Calculated properties

PBEsol+DMFT run on BaCuLaS4 [I4mm] finished: max. long-lived d moment (PM state) = 0.006 μB, largest instantaneous d-shell magnetic moment = 0.339 μB, QP mass enhancement = 1.001
PBEsol+DMFT run on Cl2CrO2Sr2 [I4/mmm] (remark: not the ground state) finished: max. long-lived d moment (PM state) = 3.844 μB, largest instantaneous d-shell magnetic moment = 3.907 μB